Computed values

| Formula | System | Method | Remark | NQCC C_Q for ¹⁷O [MHz] | EFG tensor asymmetry |
|---|---|---|---|---|---|
| melt-quenched amorphous InGaZnO₄ (quench rate 270 K/ps) | O atom (bonded to 2 In, 1 Ga and 1 Zn; to 1 In, 1 Ga and 2 Zn without the defect; 2.00 Å from the defect) at an O vacancy holding one H (charge +1; as H on metal; the missing O was bonded to 1 In and 2 Zn; nearest metals Zn at 1.8 Å, In at 2.2 Å, Zn at 2.3 Å, In at 2.8 Å and Ga at 3.1 Å) | r2SCAN meta-GGA | such values missed their lab check; a learned potential made the glass; includes a lasting rearrangement of the glass | -2.44 | 0.21 |